Calculated properties

Task: estimate the DFT (PBEsol) result for SrO2 in No. 15 (under +0.75% shear between [010] and [001]) (remark: doubtful: the differences between the cells may be largely numerical noise or rounding).
Answer: electron effective mass 1.01 m_e

Q: What does PET-OMat-S (machine-learned potential) give for NiAlAsSe in No. 160?
A: The volume is 21.0 Å³/atom.

Q: What does PBEsol+D3(BJ) give for C4H8N2O2Se in No. 2 (biaxial ε∥ = +0.5%, (010) plane) (remark: doubtful)?
A: The electron effective mass is 4.06 m_e.

Q: What does DFT (PBEsol) give for Sr2Cd2As3 in No. 12?
A: The volume is 25.6 Å³/atom.

Q: What does r2SCAN+D3(BJ) give for C12H16NiO2S8 in No. 2?
A: The theoretical band gap is 0.60 eV.

Q: What does DFT (r2SCAN) give for Fe4C2AsSe in No. 187?
A: The volume is 11.4 Å³/atom.

Q: What does DFT (LDA) give for HfMo4N4 in No. 87?
A: The density of states within about 0.2 eV of the Fermi level is 0.469 states/eV per atom.

Task: estimate the DFT (r2SCAN) result for Gd2B3C2 in No. 65 (uniaxial strain ∥ [001]: -0.75%).
Answer: magnetic moment 2.06 μB/atom

Q: What does LAK give for CrCo2PdN in No. 123 (uniaxial strain ∥ [001]: +2.4%)?
A: The magnetic moment is 1.49 μB/atom.

Q: What does PET-OMAD-S+D3(BJ) (machine-learned potential) give for ordered Sc0.8Ga0.2N in No. 119?
A: The bulk modulus is 153 GPa.

Q: What does MACE-MPA-0 (machine-learned potential) give for Co2PtNi3 in No. 166?
A: The volume is 11.8 Å³/atom.

Q: What does DFT (PBEsol) give for Y2TaNbO8 in No. 3?
A: The formation energy is -3.31 eV/atom.